DFT results

PET-OMat-S+D3(BJ) (machine-learned potential) predicts that ScTaO₄ [C2/c] ((001) biaxial strain, ε = -3.6%) (remark: without LO-TO splitting) has a highest zone-center phonon frequency of 842 cm-1.